Computed values

Formula; Symmetry; Case; Functional; Ionization potential [eV]
chalcopyrite ZnGeP2; I-42d; (110) surface, 5.8 Å film; DFT (LDA); 5.42